Calculated properties

Compound  Space group  Method  Remark  E_form [eV atom⁻¹]
Ge2SiC  R3m  r2SCAN+SOC  -  0.4
AuNi2Sn2  Pmma  PBEsol  -  -0.3
CoTeBr  P3m1  r²SCAN  doubtful: it includes the strain energy of another functional's geometry  -0.4
MnFe5In4  P4/mmm  HSE06  doubtful: it includes the strain energy of another functional's geometry  0.4
hafnium ditelluride  P6_3mc  rev-vdW-DF2  -  -0.8
Ge8H24N6NiO4  P-1  rVV10  -  0.0
Co2Ni3Cu2Al7  Amm2  MS1  doubtful: it includes the strain energy of another functional's geometry  -0.6
Hf2CrSi6  C222  MACE-MPA-0 (machine-learned potential)  -  -0.3